Calculated properties

In2Ti5N3 (space group R-3m), (01-18) surface | r²SCAN | work function 3.42 eV
orthorhombic HfScGe4 (100) surface (space group Amm2) | r²SCAN | work function 4.47 eV
rhombohedral ReNb4 (10-10) surface (space group R-3m) | r²SCAN | work function 3.76 eV
monoclinic FeGe (31-2) surface | r²SCAN | work function 4.58 eV
trigonal Ga3Co2 (10-10) surface (space group P-3m1) | r²SCAN | work function 4.35 eV
monoclinic Zn5Ni6Ti (12-2) surface (space group P2/m), spin-paired calculation | r²SCAN | work function 4.50 eV
NaTl3Se4 (space group P2/c), (10-1) surface | r²SCAN+rVV10 | work function 4.68 eV
monoclinic In7Pt4La3 (001) surface (space group C2/m) | r²SCAN+rVV10 | work function 4.02 eV
orthorhombic Co2FeY2 (001) surface (space group Immm) | r²SCAN | work function 2.51 eV
Mg8Sn (space group Cmcm), (331) surface | r²SCAN | work function 3.77 eV
cubic ZnRuNb6 (221) surface (space group Pm-3) | r²SCAN | work function 3.78 eV
Zr8N5 (space group C2/m), (100) surface | r²SCAN | work function 4.56 eV
rhombohedral Sc4S (01-18) surface (space group R-3m) | r²SCAN+rVV10 | work function 3.42 eV
orthorhombic CoNdSi2 (100) surface (space group Cmcm), spin-paired calculation | r²SCAN | work function 3.96 eV
orthorhombic InTe3 (041) surface (space group Cmcm) | r²SCAN+rVV10 | work function 5.26 eV
orthorhombic MoUC2 (103) surface (space group Pnma) | r²SCAN | work function 3.75 eV